DFT results

We ran r2SCAN+U on Na2Mn2As2O7(AsO4) [C2] (element: Na) and found that its energy above hull (E_hull) of the Na-free host framework is 155 meV/atom.